Computed values

Within DFT-PBE, orthorhombic BaGe (space group Cmcm) is found to have an average DOS within approximately ±0.2 eV of the Fermi level of 0.340 states/eV per atom.

cubic GaAlAu (space group F4̄3m) was studied in DFT-r2SCAN, where its average DOS within approximately ±0.2 eV of the Fermi level equals 0.277 states/eV per atom, its avg. Fermi velocity vF equals 12.09 10⁵ m/s, its GH equals 30.75 GPa, its Young's modulus E in the Hill approximation equals 84.35 GPa, its elastic modulus C11 equals 134.4 GPa and its elastic modulus C12 equals 96.96 GPa.

trigonal WSiC₂ (space group P3m1) (-0.5% uniaxial strain along [11-20]) was studied in DFT-r2SCAN, where its average DOS within approximately ±0.2 eV of the Fermi level equals 0.333 states/eV per atom.

Within AM05, orthorhombic Zn₃Cu₂O₅ (space group Imm2) is found to have an average DOS within approximately ±0.2 eV of the Fermi level of 0.654 states/eV per atom and a highest spin magnetic moment among all atomic sites of 0.000 μB.

hexagonal Pt₃LaB (space group P6/mmm) (+1.6% biaxial strain in the (0001) plane, other dimensions held) was studied in DFT-PBEsol, where its average DOS within approximately ±0.2 eV of the Fermi level equals 0.510 states/eV per atom, its strain energy Es equals 11.16 meV atom⁻¹ and its average in-plane normal stress (+ tensile, − compressive) equals 6.596 GPa.

Within DFT-r2SCAN, monoclinic PtTiTe₄ (space group P2/m) is found to have an average DOS within approximately ±0.2 eV of the Fermi level of 0.449 states/eV per atom, a spin polarization near EF of 39.50 % and a highest spin magnetic moment among all atomic sites of 0.249 μB.

Within revPBE, hexagonal Ni₆WTa (space group P6̄m2) is found to have an average DOS within approximately ±0.2 eV of the Fermi level of 0.581 states/eV per atom.

InGaAsBi (space group Pmm2) was studied in RPBE (remark: doubtful), where its average DOS within approximately ±0.2 eV of the Fermi level equals 0.076 states/eV per atom.

Within DFT-PBE, monoclinic CoPt₂TiSi₄ (space group Pm) (-1.5% uniaxial strain along [010]) is found to have an average DOS within approximately ±0.2 eV of the Fermi level of 0.433 states/eV per atom, a strain energy Es of 1.448 meV atom⁻¹ and a uniaxial stress (+ tensile, − compressive) of -1.718 GPa.

Within DFT-PBE, BaPd2P2 (space group P4/mmm) (on the lattice of BaPd2As2) is found to have an average DOS within approximately ±0.2 eV of the Fermi level of 0.224 states/eV per atom.

Within r2SCAN+D3(BJ), rock-salt SiC (space group Fm3̄m) is found to have an average DOS within approximately ±0.2 eV of the Fermi level of 0.101 states/eV per atom and a total energy with respect to the Pmma structure of 280.8 meV atom⁻¹.

orthorhombic PdCo₃B₂ (space group Fmm2) was studied in DFT-PBEsol, where its average DOS within approximately ±0.2 eV of the Fermi level equals 1.166 states/eV per atom, its spin polarization near EF equals -55.64 % and its highest spin magnetic moment among all atomic sites equals 0.914 μB.

Within DFT-PBEsol, TiMoC (space group P3m1) is found to have an average DOS within approximately ±0.2 eV of the Fermi level of 0.622 states/eV per atom and an avg. Fermi velocity vF of 2.103 10⁵ m/s.

Within DFT-PBEsol, orthorhombic NbTa₂VC₄ (space group Pmm2) (remark: doubtful: the average over energy may be far from the value at the Fermi level itself, and can even change the other way) is found to have an average DOS within approximately ±0.2 eV of the Fermi level of 0.408 states/eV per atom.

Within PBE+D3(BJ), tetragonal AlCdZn (space group P4mm) (-3% uniaxial strain along [110]) is found to have an average DOS within approximately ±0.2 eV of the Fermi level of 0.281 states/eV per atom, an avg. Fermi velocity vF of 10.23 10⁵ m/s, a strain energy Es of 5.394 meV atom⁻¹ and a uniaxial stress (+ tensile, − compressive) of -3.222 GPa.

Within WC, hexagonal PbHgOs₄ (space group P6̄m2) is found to have an average DOS within approximately ±0.2 eV of the Fermi level of 1.531 states/eV per atom, a spin polarization near EF of 1.81 % and a highest spin magnetic moment among all atomic sites of 0.107 μB.

Within DFT-PBEsol, monoclinic InAg (space group C2/m) (-3.6% biaxial strain in the (001) plane, other dimensions held) is found to have an average DOS within approximately ±0.2 eV of the Fermi level of 0.292 states/eV per atom, an avg. Fermi velocity vF of 12.44 10⁵ m/s, a strain energy Es of 29.81 meV atom⁻¹ and an average in-plane normal stress (+ tensile, − compressive) of -7.219 GPa.

Within LAK, cubic HgNi₃C (space group Pm3̄m) is found to have an average DOS within approximately ±0.2 eV of the Fermi level of 0.796 states/eV per atom.

HfSTe (space group P63mc) was studied in PBE+D3(BJ) (remark: doubtful), where its average DOS within approximately ±0.2 eV of the Fermi level equals 0.279 states/eV per atom.

orthorhombic Au₂Ag (space group Immm) was studied in DFT-PBEsol, where its average DOS within approximately ±0.2 eV of the Fermi level equals 0.261 states/eV per atom and its avg. Fermi velocity vF equals 12.15 10⁵ m/s.

Cr3Si-type PtNb₃ (+1.5% biaxial strain in the (111) plane) was studied in DFT-PBEsol, where its average DOS within approximately ±0.2 eV of the Fermi level equals 1.218 states/eV per atom, its strain energy Es equals 6.595 meV atom⁻¹ and its average in-plane normal stress (+ tensile, − compressive) equals 4.226 GPa.

Within SCAN, tetragonal Fe₂KP₂ (space group I4/mmm) (remark: doubtful) is found to have an average DOS within approximately ±0.2 eV of the Fermi level of 0.669 states/eV per atom.

Within PW91, delta-WN (-0.75% biaxial strain in the (0001) plane) is found to have an average DOS within approximately ±0.2 eV of the Fermi level of 0.502 states/eV per atom and an avg. Fermi velocity vF of 7.215 10⁵ m/s.

hexagonal NbVN₂ (space group P6̄m2) was studied in optB88-vdW (remark: doubtful), where its average DOS within approximately ±0.2 eV of the Fermi level equals 0.148 states/eV per atom.